Computed values

Calculations on the band of the bend of OH bonded to La (one mode per cell) at the reacting site before the step La-O-H* + HfCl4 → La-O-HfCl3* + HCl (earlier: LaCp3 binds at O-H and loses Cp as CpH, then H2O replaces the grafted group's Cp with OH, releasing CpH (twice)) on hydroxylated (101) face of α-cristobalite SiO₂ with 4.9 OH nm⁻² present as single silanols (cell covering 1.6 square nanometres) with PBEsol (remark: not checked against measurements; other bonds also changed, which the equation doesn't show; less sure, as it couples to atoms that were held; rough, from few k-points) yield an in-plane infrared intensity Ix + Iy per cell of 140 km/mol.